At the r²SCAN level, the (114) surface of Ca2YGa8 [Immm] (ending in Ga over Ga, Ga and Ca) shows a surface energy σ of 0.83 J m-2.
At the r²SCAN with HSE06 band edges level, a F atom occupying an O lattice site in Bi2O2(SO4) [C2/c] (site 8f at 0.25 0.47 0.62, in the growth that favours it most) shows an E_form at the VBM (q = +1) of -2.07 eV, an E_form at the VBM (q = 0) of 1.26 eV and an E_form at the VBM (q = -1) of 5.17 eV.
At the r²SCAN with HSE06 band edges level, Mg on La's site in La2GaN3 [C2/c] (site 8f at 0.24 0.21 0.85, in equilibrium with the phases into which the crystal would decompose) shows a defect formation energy at mid-gap of 1.67 eV.
At the HSE level, a native O interstitial in Sr(NO3)2 [Pa-3] shows a (+/0) charge transition level above the VBM of 1.55 eV, a (+/0) charge transition level below the CBM of 4.33 eV, a (0/-) charge transition level above the VBM of 3.75 eV, a (0/-) charge transition level below the CBM of 2.13 eV, a (-/2-) charge transition level above the VBM of 4.37 eV and a (-/2-) charge transition level below the CBM of 1.51 eV.
At the r²SCAN level, a (010) slab of CaTiN2 [Pmmn] (CaTiN2-terminated, with CaTiN2 beneath) shows a surface energy σ of 1.28 J m-2.
At the HSE level, the Cd vacancy in Cd2SiAs4 [Pnma] (remark: further charges may be stable) shows a (0/-) charge transition level above the VBM of 0.02 eV, a (0/-) charge transition level below the CBM of 0.75 eV, a (-/2-) charge transition level above the VBM of 0.08 eV and a (-/2-) charge transition level below the CBM of 0.69 eV.
At the r²SCAN with HSE06 band edges level, a Se atom occupying a P lattice site in beta-CdP2 [P43212] (site 8b at 0.02 0.02 0.63) (remark: further charges may be stable) shows an emission FWHM at 300 K for hole capture in charge state -1 of 0.41 eV.
At the r²SCAN+rVV10 level, a (10-11) slab of BiInS2 [R-3m] (terminated by a half-occupied layer of Bi, with S beneath) shows a WF of 5.17 eV.
According to r²SCAN, a (0001) slab of Ca2PdAuAs2 [P-6m2] (terminated by a half-occupied layer of AuAs, with Ca beneath) has a surface energy σ of 1.06 J m-2.
At the HSE level, the N–N complex (N_i–N_i) in 4H-SiC [P63mc] (remark: N_i can rearrange into a lower defect) shows a binding energy (positive means attraction) for N_i⁰ + N_i⁰ -> (N_i–N_i)⁰ of 2.42 eV and a binding energy (positive means attraction) for N_i⁻ + N_i⁻ -> (N_i–N_i)²⁻ of 0.96 eV.
According to HSE, a (001) slab of perovskite ScCrO3 (O-terminated, with 2 O and Sc beneath, from the bulk band edges) has an ionisation energy of 6.03 eV.
At the r²SCAN with HSE06 band edges level, Tm on Cu's site in chalcopyrite CuGaS2 [I-42d] (in the growth that favours it most) (remark: further charges may be stable) shows a defect formation energy at mid-gap of 2.73 eV.
At the HSE level, interstitial He diffusion in wurtzite BeO [P63mc] (neutral) shows a migration barrier height along [0 0 1] of 1.82 eV.
According to r²SCAN, Sr3CoIrO6 [R-3c] has a volume of 13.4 Å3/atom.
At the r²SCAN level, a (11-20) slab of BaGeF6 [R-3] (F-terminated, with F and F beneath, from the bulk band edges) shows an ionisation energy of 9.71 eV.
At the HSE level, Cl on Te's site next to N on Te's site in ZnTe [F-43m] (remark: the host may rearrange around Cl_Te–N_Te(-2); the host may rearrange around Cl_Te(-1)) shows a binding energy (positive means attraction) for Cl_Te⁻ + N_Te⁻ -> (Cl_Te–N_Te)²⁻ of -0.01 eV.